Computed values

According to ωB97M-V//ωB97X-D3(BJ), the gas-phase dissociation Sn(NEtMe)⁻ → Sn⁻ + NEtMe (remark: not checked against measurements) has a ΔE_diss(0 K) of 1.96 eV.
According to ωB97M-V//ωB97X-D3(BJ), the gas-phase dissociation SnMe2(iPr)⁺ → SnMe(iPr)⁺ + CH3 (remark: not checked against measurements) has a ΔE_diss(0 K) of 2.84 eV.
According to ωB97M-V//ωB97X-D3(BJ), the gas-phase dissociation Si(OEt)4⁺ → Si(OEt)3 + OEt⁺ (rearranged) (remark: not checked against measurements) has a ΔE_diss(0 K) of 2.34 eV.
According to ωB97M-V//ωB97X-D3(BJ), Ni(CO)2(PH3)⁺ → Ni(CO)2⁺ + PH3 (gas phase) (remark: not checked against measurements; unsure, as CCSD(T) disagrees; the double hybrid and the other functionals disagree) has a ΔE_diss(0 K) of 1.42 eV.
At the ωB97M-V//ωB97X-D3(BJ) level, the reaction RuHF⁺(g) → RuH(g) + F⁺(g) (remark: not checked against measurements) shows a ΔE_diss(0 K) of 12.90 eV.
At the ωB97M-V//ωB97X-D3(BJ) level, the gas-phase dissociation CF2BrI⁺ → CF2I⁺ + Br (remark: not checked against measurements) shows a ΔE_diss(0 K) of 0.76 eV.
According to ωB97M-V//ωB97X-D3(BJ), the gas-phase dissociation Al(tBu)Cl2⁺ → AlCl2⁺ + tBu (remark: not checked against measurements) has a ΔE_diss(0 K) of 2.16 eV.
At the ωB97M-V//ωB97X-D3(BJ) level, the dissociation of PbF4⁻ into PbF3 and F⁻ in the gas phase (remark: not checked against measurements) shows a ΔE_diss(0 K) of 3.73 eV.
According to ωB97M-V//ωB97X-D3(BJ), the gas-phase dissociation InMe2(CF3)⁻ → InMe(CF3)⁻ + CH3 (remark: not checked against measurements) has a ΔE_diss(0 K) of 1.59 eV.
According to ωB97M-V//ωB97X-D3(BJ), bond cleavage in isolated SnCl2(OH)⁻ giving SnCl2 + OH⁻ (remark: not checked against measurements) has a ΔE_diss(0 K) of 3.95 eV.
According to ωB97M-V//ωB97X-D3(BJ), the gas-phase reaction BHCl⁻ → BH⁻ + Cl (remark: not checked against measurements) has a ΔE_diss(0 K) of 4.99 eV.
At the ωB97M-V//ωB97X-D3(BJ) level, the gas-phase dissociation SnMe(NH2)3⁺ → Sn(NH2)3 + CH3⁺ (remark: not checked against measurements) shows a ΔE_diss(0 K) of 4.30 eV.
At the ωB97M-V//ωB97X-D3(BJ) level, SiClI⁺ formation from gaseous SiCl2I⁺ by neutral loss of Cl (remark: not checked against measurements) shows a ΔE_diss(0 K) of 4.39 eV.
At the ωB97M-V//ωB97X-D3(BJ) level, the gas-phase dissociation Ir(allyl)(CO)2⁻ → Ir(CO)2 + allyl⁻ (remark: not checked against measurements) shows a ΔE_diss(0 K) of 3.42 eV.
At the ωB97M-V//ωB97X-D3(BJ) level, the unimolecular gas-phase decomposition of the rearranged ZrH3(SH) monocation to ZrH2(SH) + H⁺ (remark: not checked against measurements) shows a ΔE_diss(0 K) of 8.40 eV.
According to ωB97M-V//ωB97X-D3(BJ), the gas-phase dissociation AlH2Me⁺ → AlH2⁺ + CH3 (remark: not checked against measurements) has a ΔE_diss(0 K) of 1.01 eV.
According to ωB97M-V//ωB97X-D3(BJ), the reaction SnBr3I⁺(g) → SnBr2I(g) + Br⁺(g) (remark: not checked against measurements) has a ΔE_diss(0 K) of 4.80 eV.
At the ωB97M-V//ωB97X-D3(BJ) level, the gas-phase dissociation RhCp(C2H4)⁻ → Rh(C2H4)⁻ + Cp (remark: not checked against measurements; spin-contaminated) shows a ΔE_diss(0 K) of 3.87 eV.
At the ωB97M-V//ωB97X-D3(BJ) level, the dissociation of ScCl2I⁻ into ScCl2 and I⁻ in the gas phase (remark: not checked against measurements; unsure, as CCSD(T) disagrees) shows a ΔE_diss(0 K) of 2.70 eV.
At the ωB97M-V//ωB97X-D3(BJ) level, the gas-phase dissociation BF3(SMe2)⁻ (in loosely held pieces) → BF2(SMe2)⁻ (as loosely held pieces) + F (remark: not checked against measurements) shows a ΔE_diss(0 K) of 6.53 eV.
According to ωB97M-V//ωB97X-D3(BJ), the gas-phase dissociation SiMe2(NiPr2)⁻ → SiMe(NiPr2)⁻ + CH3 (remark: not checked against measurements) has a ΔE_diss(0 K) of 3.22 eV.
At the ωB97M-V//ωB97X-D3(BJ) level, the gas-phase dissociation Ru(allyl)2⁺ → Ru(allyl) + allyl⁺ (remark: not checked against measurements; unsure, as CCSD(T) disagrees) shows a ΔE_diss(0 K) of 4.60 eV.
According to ωB97M-V//ωB97X-D3(BJ), the gas-phase dissociation SnH2Et⁻ → SnH2⁻ + C2H5 (remark: not checked against measurements) has a ΔE_diss(0 K) of 2.15 eV.
According to ωB97M-V//ωB97X-D3(BJ), the gas-phase dissociation SbH2Et⁺ → SbH2⁺ + C2H5 (remark: not checked against measurements) has a ΔE_diss(0 K) of 2.37 eV.
According to ωB97M-V//ωB97X-D3(BJ), the gas-phase dissociation SnMe3(OPh)⁻ → SnMe3⁻ + OPh (remark: not checked against measurements) has a ΔE_diss(0 K) of 1.50 eV.
According to ωB97M-V//ωB97X-D3(BJ), the gas-phase dissociation Sn(iPr)(NMe2)⁺ → Sn(iPr)⁺ + NMe2 (remark: not checked against measurements) has a ΔE_diss(0 K) of 1.99 eV.
According to ωB97M-V//ωB97X-D3(BJ), the unimolecular gas-phase decomposition of the rearranged CrS3 monocation to CrS2 + S⁺ (remark: not checked against measurements; unsure, as CCSD(T) disagrees; spin-contaminated) has a ΔE_diss(0 K) of 6.14 eV.
According to ωB97M-V//ωB97X-D3(BJ), the gas-phase dissociation SiH2(OMe)2⁺ → SiH(OMe)2⁺ + H (remark: not checked against measurements) has a ΔE_diss(0 K) of 0.39 eV.
At the ωB97M-V//ωB97X-D3(BJ) level, the dissociation of SnCl(NH2)⁻ into Sn(NH2) and Cl⁻ in the gas phase (remark: not checked against measurements) shows a ΔE_diss(0 K) of 1.37 eV.
According to ωB97M-V//ωB97X-D3(BJ), the gas-phase dissociation Y(MeCp)2⁻ → Y(MeCp)⁻ + MeCp (remark: not checked against measurements; spin-contaminated) has a ΔE_diss(0 K) of 4.01 eV.
According to ωB97M-V//ωB97X-D3(BJ), the gas-phase dissociation HfI(NMe2)2⁺ → Hf(NMe2)2 + I⁺ (remark: not checked against measurements; includes a large, rough spin-orbit shift) has a ΔE_diss(0 K) of 7.97 eV.
At the ωB97M-V//ωB97X-D3(BJ) level, the dissociation of YH2⁻ into YH and H⁻ in the gas phase (remark: not checked against measurements) shows a ΔE_diss(0 K) of 2.63 eV.